Computed values

hybrid DFT (HSE06) gives Mg2SnCdSe4 (space group C2/m) (ε_biax = -0.75% in the (010) plane) a longest distance from Se to its first shell of neighbours of 2.958 Å and a strain normal to the (010) plane of 0.606 %.